First-principles data

formula	symmetry	system	method	density of states within about 0.4 eV of the Fermi level [states/eV per atom]
orthorhombic InNi$_{2}$Te	Pbcm, no. 57	-	optPBE-vdW	0.588
monoclinic HfPdSi	P2$_{1}$/m, no. 11	neutral Si vacancy (VSi) (next to 6 Hf and 3 Pd), periodic cell with 36 atoms	DFT (r2SCAN)	0.346
trigonal NbTe$_{4}$Zr	P$\bar{3}$m1, no. 164	-	r²SCAN+rVV10	0.462
tetragonal Ga$_{2}$Pt$_{9}$Y	P4/mmm, no. 123	neutral Pt vacancy (VPt) (site 4 of 4), periodic cell with 24 atoms	r²SCAN+SOC	0.561